| crystal | space group | system | method | remark | formation energy [eV] |
|---|---|---|---|---|---|
| ordered Cs1.5Na1.5As | R-3m | neutral vacant Cs site (Va(Cs)) (13-fold site), relative to the pure elements, supercell of 32 atoms | DFT-PBEsol | - | 1.36 |
| Sc6BiO12 | R-3 | neutral vacant O site (Va(O)) (4-fold site), relative to the pure elements, supercell of 38 atoms | DFT (r2SCAN) | doubtful: it includes the strain energy of another functional's geometry | -0.58 |